r2SCAN, harmonic run on TiV2C2 [R-3m], element: V finished: root-mean-square displacement of V along one axis at 298 K by r2SCAN = 0.053 Å